At the r2SCAN level, YMg5 (P4/mmm) shows an elastic constant (C11) of 57.0 GPa, an elastic constant (C12) of 31.3 GPa, an elastic constant (C13) of 33.3 GPa, an elastic constant (C33) of 55.9 GPa, an elastic constant (C44) of 48.8 GPa and an elastic constant (C66) of 35.6 GPa.

According to r2SCAN, YO (Fddd, orthorhombic) has an electrons per atom (filled shells, Y 4d) of 1.4, a band centre from the Fermi level (filled shells, Y 4d) of -4.13 eV, an electrons per atom (filled shells, O 2p) of 4.9 and a band centre from the Fermi level (filled shells, O 2p) of -5.55 eV.